DFT results

Compound & Space group & System & Theory & Remark & Result \\
\hline
4H-SiC & - & oxygen-for-carbon substitution paired with interstitial oxygen, 4H polytype, charge +2, Cs symmetry, local vibrational mode: the 2nd highest of 2, in a phonon gap & PBEsol at r2SCAN's lattice & its lab check passed, but had no case like this & harmonic vibrational frequency 637 cm⁻¹ \\
coherent epitaxial Al layer on clean TiC(100) & - & - & RPBE & the same calculation in r2SCAN+rVV10 missed its lab check on wetting & ΔE per atom for adding monolayer 1 from unstrained bulk metal (< 0 for wetting) -0.18 eV; ΔE per atom for adding monolayer 2 from unstrained bulk metal -0.10 eV; ΔE per atom for adding monolayer 3 from unstrained bulk metal 0.27 eV; change in surface energy on adding the first monolayer, relative to the bulk metal -0.32 J/m2; binding energy per atom of the first monolayer relative to free atoms (positive = bound) 3.34 eV \\
the reaction SiF2(CH3)2* → SiF(CH3)2* + F* on Mo(110) & - & - & harmonic transition-state theory on r2SCAN+rVV10//rev-vdW-DF2 & the same calculation in rev-vdW-DF2 missed its lab check on barriers & log10 of the forward rate constant in s⁻¹ at 200 °C 6.8; log10 of the forward rate constant in s⁻¹ at 300 °C 7.4; log10 of the forward rate constant in s⁻¹ at 400 °C 7.9; log10 kb (s⁻¹ per site, unit coverages) at 300 °C 2.3; log10 γ at 300 °C, γ = reaction probability per gas-surface collision -3.6 \\
bare Ru(0001) as against amorphous SiO2 with 4.1 × 10¹⁴ OH/cm² & - & initial uptake of tricarbonyl(trimethylenemethane)ruthenium after the inhibitor 3-hexyne (100 Pa; a full layer wherever it stays), precursor partial pressure 10 Pa & transition-state theory on r2SCAN+rVV10 (no better than guessing on published processes) & this method missed its lab check on sticking probabilities; first steps on ideal surfaces, not a film's selectivity; one patch of a glass that a learned potential made; the reference surface relaxed to a lower form; the slab has a lower form; this approach missed its lab check on selectivity; uptake on Ru(0001) is rough & lg of the substrate-to-substrate uptake rate ratio, Ru(0001) divided by SiO2, T = 150 °C -14.4 \\
zincblende AlN with 16.7% Lu cation substitution & - & fully relaxed, single Al40Lu8N48 SQS & DFT (LDA) & the same calculation in HSE06 missed its lab check & theoretical VBM–CBM gap (counting any defect levels) 2.9 eV \\
one aluminum atom on an unsupported, defect-free monolayer of 1T-HfS2 & - & - & RPBE on r2SCAN+rVV10 geometries & the same calculation in r2SCAN+rVV10 missed its lab check & E_bind at the most favourable binding site, free-atom reference, positive when bound 2.05 eV \\
m-ZrO2 & - & germanium-for-zirconium substitution, charge -1, spin 1/2, about C1 symmetry, nucleus: O with 1 Ge at 1.87 Å and 2 Zr at 2.11 to 2.12 Å, 1.87 Å from the atom with the most spin & hybrid DFT (HSE06) & this charge is never the stable one & ¹⁷O A-tensor eigenvalue of smallest magnitude -11.5 MHz; oxygen-17 hyperfine interaction tensor eigenvalue with the middle absolute value -11.8 MHz; ¹⁷O A-tensor eigenvalue of largest magnitude -41.7 MHz; core-polarization contribution to the ¹⁷O isotropic hyperfine coupling constant 7.84 MHz \\
the reaction Ti(N(CH3)2)3(Cp)* → Ti(N(CH3)2)2(Cp)* + N(CH3)2* on Si-terminated C49-TiSi2(021) (axes a < c < b) & - & - & optB88-vdW//rev-vdW-DF2 & the same calculation in rev-vdW-DF2 missed its lab check & activation energy from the adsorbed reactant 0.69 eV; apparent activation energy relative to the gas-phase reactant -0.65 eV \\
cleavage of the Si–N bond by aqueous HF2⁻ in the Si(NH2)3-NHBH2 cluster model of SiBN & - & 3 additional explicit water molecules, 1 M etchant, associative mechanism & r2SCAN-D4/SMD//B3LYP-D4 & this method missed its lab check; probably overstates the barrier, as another protonated group would leave first; a lower path may exist; ωB97M-V's Si-N barriers are far below those from measured etch rates & ΔG‡(25 °C, largest rise from reactants or any earlier minimum) 92.5 kJ mol⁻¹; common logarithm of the transition-state theory (TST) rate per bond per second in 1 molar etchant at 25 °C -3.4 \\
amorphous 1:3:6 indium-gallium-zinc oxide & - & O atom (bonded to 1 Ga and 3 Zn; 2.90 Å from the defect) at interstitial H (charge +1; as a hydroxyl; nearest metals Zn at 2.4 Å, Ga at 2.4 Å, Ga at 2.5 Å, Ga at 2.5 Å and Zn at 2.6 Å) & DFT (r2SCAN) & not checked against measurements; a learned potential made the glass; includes a lasting rearrangement of the glass; without the cell's charged background, about 0.2 eV higher per unit of positive charge; with the core hole its sign may differ & O 1s binding energy shift in the initial-state approximation, relative to the O mean in the pristine film -0.05 eV; initial-state ΔBE(O 1s) vs. the same atom without the defect -0.16 eV \\
amorphous TiO2 with 4.1 OH per nm² & - & reaction O-H* + MoOCl4 → O-MoOCl3* + HCl, 1.46 nm² cell, gas at 10 Pa & transition-state theory on HSE06-D3(BJ)//r2SCAN+rVV10 & r2SCAN+rVV10 missed its lab check on sticking probabilities; a lower path may exist; one patch of a glass that a learned potential made; with estimated vibrations & activation energy for reaction out of the adsorbed state from the Arrhenius equation at 250 °C 0.52 eV; log10 of the first-order rate constant for reaction of the adsorbed species, in s⁻¹, at 250 °C 7.6; common logarithm of the rate coefficient for the reverse process (per second) at 250 °C 6.1; log10 of the reaction probability at 250 °C 0.0 \\
amorphous In-Zn mixed oxide with a molar In-to-Zn ratio of 1:1 & - & Zn atom (bonded to 4 O at 1.90 to 2.03 Å), defect-free, melt-quenched sample 1 & DFT (r2SCAN) & such values missed their lab check; a learned potential made the glass & ⁶⁷Zn quadrupole coupling constant (C_Q) -21.7 MHz; asymmetry ηQ of the quadrupole coupling tensor 0.63 \\
pristine W(110) & - & ordered monolayer of the carboxylic acid C13H26O2 (R-COOH → RCOO* + ½ H2, R = dodecyl) & optB88-vdW on rev-vdW-DF2 geometries & not checked against measurements; a small difference, which magnifies errors; at one density or more, a carboxylate has bent over, and binds through its carbon too; at one density or more, a packing with broken molecules is lower, so the layer may not last & grafting energy per additional molecule between grafting densities of 3.54 and 4.04 nm⁻² (negative = favourable) -3.0 eV \\
N vacancy in the near-interface region of a SiO2/Si3N4 heterostructure & - & 6.2 Å deep in the a-Si3N4 layer measured from interface 2, bonded to 3 Si & HISS & one site in one model; the same calculation in HSE06 missed its lab check & effective correlation energy U (negative for negative-U behavior), charge state -1 0.49 eV; effective correlation energy U (negative for negative-U behavior), charge state -2 0.06 eV \\
reaction MoBr4* + Si* → MoBr3* + SiBr* on Mo/Si-terminated tetragonal MoSi2(110) & - & - & rev-vdW-DF2 & this method missed its lab check & reaction barrier referenced to the separately adsorbed reactants 1.08 eV \\
reaction Ru(C2H5)Cp(CO)2(g) + 2 H2(g) → Ru(s) + 7/2 C2H4(g) + 2 CO(g) & - & - & optB88-vdW//rev-vdW-DF2 & this method missed its lab check, putting depositions too far uphill & ZPE-uncorrected reaction energy (electronic energies only) 2.42 eV; thermodynamic driving force as ΔG of reaction at 200 °C, each gas at 1 bar 0.34 eV; thermodynamic driving force as ΔG of reaction at 300 °C, each gas at 1 bar -0.10 eV; thermodynamic driving force as ΔG of reaction at 400 °C, each gas at 1 bar -0.53 eV \\
ordered Hf0.5Zr0.5O2 & Cmmm & interstitial titanium & DD-RSH-CAM & a lower state may be missing; less sure for a partly filled d or f shell; the carriers may be the host's own; a charge may not be stable; this method missed its lab check & E(1−/2−) - E_VBM 5.98 eV; E_CBM - E(1−/2−) 0.47 eV \\
reaction Mo(N(CH3)2)2(NH2)* → Mo(N(CH3)2)2(NH)* + H* on Mo/N-terminated β-Mo2N(001) & - & - & optB88-vdW//rev-vdW-DF2 & the same calculation in rev-vdW-DF2 missed its lab check & activation energy from the adsorbed reactant 1.20 eV \\
reactant complex of the gas-phase reaction Hf(CH3O)3Cp + cyclo[OSiH2OSiH2OSiH2] → Hf(OSiH2OSiH2OSiH2OCH3)(CH3O)2Cp & - & singlet; second reactant: a molecular model of a siloxane ring of three Si; surface modeled: silica & ωB97X-D3(BJ) & - & ΔS(298 K, 1 bar) relative to separated reactants -211.0 J/(mol K); O–Si distance for the extra bond between the two reactants 2.12 Å; O–Si Mayer BO (additional inter-reactant bond) 0.32; overall charge on the first reactant's atoms by Hirshfeld (stockholder) partitioning 0.26 e \\
clean, 2×1-reconstructed (001) face of silicon & - & band of the antisymmetric deformation of CH3 bonded to Si (2 modes per cell) at the reacting site after the step SiH3CH3(g) → SiH2CH3* + H* (at neighbouring atoms of two dimers in one row (bare Ge and bare Ge)), 2.4 nm² surface cell & DFT-PBEsol & the product may have lower forms & intensity-weighted centroid of the harmonic frequencies 1371 cm⁻¹ \\
a-HfO2 surface, F surface density 6.7 nm⁻² & - & reaction Hf(acac)2* + F* + Hacac(g) → Hf(acac)3* + HF(g) at a top Hf atom (originally bonded to 5 F and 1 O), 1.19 nm² supercell & RPBE//r2SCAN+rVV10 & not checked against measurements; a state may be metastable; crowded by its periodic images; one patch of a glass that a learned potential made; the surface is metastable, as it has a lower form & ΔE_uptake of the ligand 1.37 eV \\
splitting of adsorbed Ta(NH3)Cl into adsorbed Ta(NH2)Cl and one hydrogen adatom on the nitrogen-terminated (10-11) plane of epsilon-phase TaN & - & - & r2SCAN+rVV10//rev-vdW-DF2 & this method puts whole depositions too far uphill & reaction energy with each species adsorbed separately -1.64 eV \\
the reaction SiClCH3* → SiCH3* + Cl* on Si-terminated PtSi(011) (axes b < a < c) & - & - & r2SCAN+rVV10//rev-vdW-DF2 & not checked against measurements & reaction energy with each species adsorbed separately -0.57 eV \\
non-crystalline SiO2 carrying 4.1 OH per nm² of surface & - & O atom (in a molecule with no bond to the surface; bonded to S; accepting an H bond from O; one of 2 alike) of intact adsorbed MeSO3H, 0.69 nm⁻² coverage & r2SCAN on r2SCAN+rVV10 geometries & one small patch, and a learned potential made the glass; the surface is metastable, as it has a lower form & net Bader charge of the oxygen atom in the ground state -1.33 e; Bader charge of O with the core hole (hole charge included) -0.74 e; adsorbate's uptake of Bader electrons in response to core ionisation (overstates the charge transfer) 0.09 \\
alpha-Ge & - & vacancy, at the measured lattice, charge -3, spin 1/2, about C1 symmetry, nucleus: Ge with 4 Ge at 2.46 to 2.51 Å, 5.68 Å from the atom with the most spin & PBEsol on HSE06 geometries & probably depends on the cell's size; sensitive to the k-mesh; the isotropic part lacks core polarization & ⁷³Ge Fermi contact hyperfine interaction -4.22 MHz; ⁷³Ge axial hyperfine parameter b (defined by A∥ = a + 2b) -1.04 MHz \\
α-Si3N4 & P31c & erbium-for-silicon substitution, Wyckoff position 6c, coordinated by 4 N at an average distance of 1.74 Å & r2SCAN with HSE06 band edges & a charge may not be stable; such peaks were too low in GaN; this method missed its lab check on levels & luminescence band maximum for radiative capture of an electron by the defect with charge 0 2.79 eV \\
amorphous 2:1:3 indium-gallium-zinc oxide & - & O atom (of those within 4 Å) whose 1s level changes most at an O vacancy (charge 0) & r2SCAN ΔSCF & not checked against measurements; a learned potential made the glass; some sites may ionize in a larger cell; some sites include a lasting rearrangement of the glass & mean shift in O 1s core-electron binding energy (ΔCEBE) across 8 sites, measured from the oxygen average in the defect-free film -0.24 eV; Eb(O 1s, lowest of 8 sites) − Eb(O 1s, defect-free film mean) -1.06 eV; maximum ΔEB(O 1s) over 8 sites, referenced to the mean for O in the defect-free film 0.29 eV; 1σ spread of the O 1s core-level binding-energy shift over 8 sites 0.45 eV \\
amorphous 4:1:1 indium-gallium-zinc oxide & - & In atom (bonded to 4 O; 2.72 Å from the defect) at interstitial H (charge +1; as a hydroxyl; nearest metals In at 2.6 Å, In at 2.6 Å, In at 2.7 Å, In at 3.2 Å and In at 3.5 Å) & DFT (r2SCAN) & such values missed their lab check, which had only other elements; a learned potential made the glass; the structure isn't a minimum in HSE06 & ¹¹⁵In NMR quadrupolar coupling parameter C_Q 220 MHz; asymmetry ηQ of the quadrupole coupling tensor 0.70 \\
Σ9 (552)/(-1-12)[1-10] asymmetric tilt grain boundary in bcc Nb & - & - & RPBE & the same calculation in r2SCAN missed its lab check & specific grain boundary energy 1.176 J/m2 \\
amorphous 3:1:2 indium-gallium-zinc oxide & - & O atom (bonded to 2 In, 1 Ga and 1 Zn; to 1 In and 3 Zn without the defect; 3.54 Å from the defect) at interstitial H (charge -1; as a hydroxyl; nearest metals Ga at 2.3 Å, In at 2.7 Å, In at 2.7 Å, Zn at 3.1 Å and In at 3.2 Å) & HSE06 on r2SCAN geometries & such values missed their lab check; a learned potential made the glass; metals trap two of the electrons, and in HSE06 such forms are almost never as stable as charge +1; includes a lasting rearrangement of the glass & ¹⁷O quadrupole coupling constant (C_Q) 2.04 MHz \\
wurtzite-structure Al0.67Sc0.33N with 8.33% of its cation sites occupied by La & - & (0001) film, εxx = εyy = -3%, single SQS cell (Al28Sc16La4N48) & HSE06 on r2SCAN+rVV10 geometries & this method missed its lab check & theoretical VBM–CBM gap (counting any defect levels) 3.8 eV \\
ZrN & Fm-3m & aluminum hopping between interstitial positions & DFT (r2SCAN) & not checked against measurements & migration barrier in all three dimensions 2.16 eV; dissolution energy of Al at the rate-limiting saddle point (reference: bulk aluminum) 10.41 eV \\